Calculated properties

Task: estimate the DFT (PBEsol) result for tetragonal CdZn4STe4 (space group I-4).
Answer: electron effective mass 0.09 m_e

Q: What does DFT (PBEsol) give for trigonal SrCaCd2Sn2 (space group P3m1)?
A: The density is 6.098 g/cm³, the mean distance to the nearest neighbour is 3.008 Å, the lattice constant a is 4.875 Å, the lattice constant c is 7.806 Å and the mean distance from the Cd site to its first shell of neighbours is 3.002 Å.

Q: What does r2SCAN meta-GGA give for Sc2AgGa (space group Fm-3m)?
A: The formation energy is -0.51 eV/atom.

Task: estimate the MACE-MPA-0 (machine-learned potential) result for ilmenite CdSnO3 (+1.5% [11-20] uniaxial strain).
Answer: volume 13.6 Å³/atom

Q: What does MACE-MPA-0 (machine-learned potential) give for tetragonal TaMo7 (space group P4/mmm) (remark: without LO-TO splitting)?
A: The highest zone-center phonon is 241 cm-1.

Q: What does DFT (PBEsol) give for hexagonal Ba2Ga3Si (space group P6/mmm)?
A: The bulk modulus is 47 GPa.

Task: estimate the GAM result for monoclinic BaRa3Pd2O6 (space group C2) (remark: doubtful: the cell and its end members may not have kept one structure).
Answer: energy of mixing from Ra2PdO3 and Ba2PdO3 in the Immm structure 1.804 meV/atom

Q: What does DFT (PBEsol) give for PdInSn (space group P63mc)?
A: The resistivity at 300 K is 13.8 μΩ cm.

Task: estimate the TM result for CsCl-type FeSi (ε_biax = +2% in the (110) plane, all other strains zero).
Answer: computed band gap 0.00 eV
Experiment gives unstrained FeSi (cubic, P213) a band gap of 0.06 eV (approximate, below 100 K; gap closes at higher temperature).

Q: What does r2SCAN meta-GGA give for tetragonal CdPtAl5 (space group P4/mmm)?
A: The density of states within about 0.2 eV of the Fermi level is 0.373 states/eV per atom.

Q: What does HSE06 hybrid DFT give for In5Ga2P5As2 (space group R3m) (+1.5% biaxial strain in the (0001) plane, other dimensions held)?
A: The computed smallest direct gap is 0.793 eV, the energy relative to the unstrained cell is 5.694 meV/atom and the mean in-plane stress, positive in tension is 2.362 GPa.

Task: estimate the r2SCAN meta-GGA result for rhombohedral Mg2AlBiO6 (space group R3) (remark: doubtful).
Answer: hole mass (harmonic mean over directions) 2.198 m_e

Task: estimate the HSE06 hybrid DFT result for Ba2SeH2 (space group I4/mmm) (+1% biaxial strain in the (100) plane).
Answer: lowest optical phonon at the zone centre (negative if imaginary) 68.85 cm⁻¹

Task: estimate the SevenNet-l3i5 (machine-learned potential) result for rhombohedral BaMg2As2O8 (space group R-3).
Answer: elastic constant C44 37.40 GPa, Poisson's ratio (Hill average) 0.222, longitudinal speed of sound in a polycrystal 5.116 km/s, transverse speed of sound in a polycrystal 3.059 km/s and elastic Debye temperature 421.5 K

Task: estimate the r2SCAN meta-GGA result for Cu3PS4 (space group Pmn21) (+0.8% biaxial strain in the (001) plane).
Answer: computed band gap 1.37 eV

Task: estimate the DFT (PBEsol) result for orthorhombic Tl3H2F (space group Immm) (under 1.5 GPa pressure).
Answer: lowest optical phonon at the zone centre (negative if imaginary) -468.7 cm⁻¹

Q: What does r2SCAN meta-GGA give for Zr4NiRu (space group I422)?
A: The density is 7.512 g/cm³, the mean distance to the nearest neighbour is 2.761 Å, the lattice constant a is 6.419 Å, the lattice constant c is 5.630 Å and the mean distance from the Ru site to its 10 nearest neighbours is 2.772 Å.

Q: What does DFT (PBEsol) give for cubic NaZnSb (space group F-43m)?
A: The shear modulus (Hill average) is 14.69 GPa, the Young's modulus (Hill average) is 39.02 GPa, the elastic constant C11 is 64.79 GPa, the elastic constant C12 is 24.42 GPa, the elastic constant C44 is 11.85 GPa and the Poisson's ratio (Hill average) is 0.328.

Q: What does PET-OMat-S (machine-learned potential) give for monoclinic InCdAs2 (space group P2/m)?
A: The lowest optical phonon at the zone centre (negative if imaginary) is 57.74 cm⁻¹.

Task: estimate the HSE06 hybrid DFT result for In2SnTe (space group I-42d).
Answer: computed smallest direct gap 0.243 eV

Q: What does MACE-MPA-0 (machine-learned potential) give for tetragonal TaTi2W3 (space group P4/mmm)?
A: The lowest optical phonon at the zone centre (negative if imaginary) is 67.07 cm⁻¹.

Q: What does TASK give for trigonal MgCdSSe (space group P3m1) ((0001) biaxial strain, ε = +3%)?
A: The computed band gap is 2.86 eV.

Q: What does r2SCAN meta-GGA give for tetragonal Al5As4Sb (space group I-4m2)?
A: The formation energy is -0.53 eV/atom.

Task: estimate the HSE12s result for tetragonal LaAgMgCd4 (space group P4/mmm).
Answer: bulk modulus 46 GPa